Computed values

gas-phase reaction MgEt2 + H2O → MgEt(OH) + C2H6 | ωB97M(2)//PBE0-D3(BJ) (remark: not checked against measurements; the reactants first form a complex; the barrier from the reactants' complex may be much higher) | enthalpy of activation, ΔH‡, at T = 298 K for a single step, with separated reactants as the zero of enthalpy: -32.5 kJ/mol
one Mo atom on free-standing monolayer h-BN with a 21.8° tilt boundary of pentagons and heptagons, with N-N bonds, where it lands from above | r2SCAN+rVV10 (remark: this method missed its lab check) | Δz from the sheet mid-plane (positive upward): 3.08 Å
the aqueous cleavage of the Zr-O bond of ZrF3-OZr(OH)3 (a cluster model of ZrO2) by H2O2 (keeping its O-O bond), 3 further explicit waters, etchant at 1 mol/L, a path on which the metal first binds the new group | LC-ωPBE-D3(BJ)/SMD//B3LYP-D4 (remark: this method missed its lab check; the change with temperature is unreliable; the metal has fewer neighbors than in many solids, so may react far more easily than its film; the metal may hold too few waters; ωB97M-V's barriers on metals are below measured ones; forms with a further bridge, which can be much lower, were left out) | decadic logarithm of the Eyring–Polanyi rate per bond in s⁻¹ at 80 °C with etchant at 1 mol dm⁻³: 6.4
a free-standing (101) film of 8 cation layers cut from polar orthorhombic (Pca21) HfO2, polar axis c, in-plane lattice relaxed, with areas as cut, with 1 × (OH⁻ added on the positive face and H⁺ added on the negative face) per 36 Å² cell | r2SCAN+rVV10 (remark: not checked against measurements; sensitive to the arrangement of H; the k-mesh can miss a band edge) | electron affinity χ of the positively poled surface, referenced to the bulk conduction band minimum: 1.38 eV | electron affinity E_vac − EC (bulk EC, surface with negative bound polarization charge): 1.37 eV